Simulation summary

formula & symmetry & functional & min. optical phonon freq. at Γ (imag. as negative) [1/cm] \\
\hline
HgZn5SeTe5 & P3m1 & PBEsol & 10.72 \\